Computed values

indium sodium oxide (InNaO) (space group P4/mmm), ε_biax = +1.2% in the (001) plane by PBE+rVV10L -> DOS within ~0.2 eV of EF 0.224 states/eV per atom, average electron speed at the Fermi level 5.371 10⁵ m/s, total energy per atom referenced to zero strain 1.160 meV atom⁻¹, average of the two in-plane principal stresses (tension taken as positive) 1.007 GPa